First-principles data

We ran r²SCAN on Ca2RuInN (P4/mmm) (remark: metallic, and in good metals electrons carry most of the heat) and found that its bulk over shear modulus is 1.71, its longitudinal sound speed is 5.31 km/s, its transverse sound speed is 3.05 km/s, its mean sound speed is 3.38 km/s, its Debye temperature is 374 K and its minimum lattice thermal conductivity is 0.87 W/(m K).
When Ba3(AsO4)2 (R-3m) is calculated with r²SCAN, the bulk over shear modulus is 2.14, the longitudinal sound speed is 4.76 km/s, the transverse sound speed is 2.55 km/s, the mean sound speed is 2.85 km/s, the Debye temperature is 338 K and the minimum lattice thermal conductivity is 0.87 W/(m K).
We ran r²SCAN on NbMnGa2 (P4/mmm) (remark: metallic, and in good metals electrons carry most of the heat) and found that its bulk over shear modulus is 1.81, its longitudinal sound speed is 5.43 km/s, its transverse sound speed is 3.06 km/s, its mean sound speed is 3.40 km/s, its Debye temperature is 408 K and its minimum lattice thermal conductivity is 1.0 W/(m K).
When LaMg12 (I4/mmm) is calculated with r²SCAN (remark: metallic, and in good metals electrons carry most of the heat), the bulk over shear modulus is 1.30, the longitudinal sound speed is 5.98 km/s, the transverse sound speed is 3.69 km/s, the mean sound speed is 4.07 km/s, the Debye temperature is 419 K and the minimum lattice thermal conductivity is 0.89 W/(m K).
We ran r²SCAN on Sc9In2Al (P4/mmm) (remark: metallic, and in good metals electrons carry most of the heat) and found that its bulk over shear modulus is 1.50, its longitudinal sound speed is 5.57 km/s, its transverse sound speed is 3.31 km/s, its mean sound speed is 3.66 km/s, its Debye temperature is 385 K and its minimum lattice thermal conductivity is 0.84 W/(m K).
We ran r²SCAN on Rb3PtH5 (P4/mbm) and found that its bulk over shear modulus is 2.00, its longitudinal sound speed is 2.57 km/s, its transverse sound speed is 1.41 km/s, its mean sound speed is 1.57 km/s, its Debye temperature is 173 K and its minimum lattice thermal conductivity is 0.41 W/(m K).
We ran r²SCAN on Tb5Ga3 (I4/mcm) (remark: metallic, and in good metals electrons carry most of the heat) and found that its bulk over shear modulus is 1.77, its longitudinal sound speed is 3.60 km/s, its transverse sound speed is 2.04 km/s, its mean sound speed is 2.27 km/s, its Debye temperature is 228 K and its minimum lattice thermal conductivity is 0.49 W/(m K).
When Mg5RhAg (P4/mmm) is calculated with r²SCAN (remark: metallic, and in good metals electrons carry most of the heat), the bulk over shear modulus is 2.39, the longitudinal sound speed is 4.84 km/s, the transverse sound speed is 2.51 km/s, the mean sound speed is 2.80 km/s, the Debye temperature is 310 K and the minimum lattice thermal conductivity is 0.75 W/(m K).
We ran r²SCAN on La2Zn6Ge3 (P-62m) (remark: metallic, and in good metals electrons carry most of the heat) and found that its bulk over shear modulus is 1.43, its longitudinal sound speed is 4.76 km/s, its transverse sound speed is 2.86 km/s, its mean sound speed is 3.17 km/s, its Debye temperature is 352 K and its minimum lattice thermal conductivity is 0.81 W/(m K).
When HfZrAl6 (I4mm) is calculated with r²SCAN (remark: metallic, and in good metals electrons carry most of the heat), the bulk over shear modulus is 1.23, the longitudinal sound speed is 6.67 km/s, the transverse sound speed is 4.17 km/s, the mean sound speed is 4.59 km/s, the Debye temperature is 531 K and the minimum lattice thermal conductivity is 1.3 W/(m K).
When Mn16SiC4 (C2/m) is calculated with r²SCAN (remark: metallic, and in good metals electrons carry most of the heat), the bulk over shear modulus is 1.27, the longitudinal sound speed is 5.80 km/s, the transverse sound speed is 3.60 km/s, the mean sound speed is 3.97 km/s, the Debye temperature is 526 K and the minimum lattice thermal conductivity is 1.4 W/(m K).
When Sc4Zr3O12 (P1) is calculated with r²SCAN, the bulk over shear modulus is 2.40, the longitudinal sound speed is 7.91 km/s, the transverse sound speed is 4.09 km/s, the mean sound speed is 4.58 km/s, the Debye temperature is 600 K and the minimum lattice thermal conductivity is 1.7 W/(m K).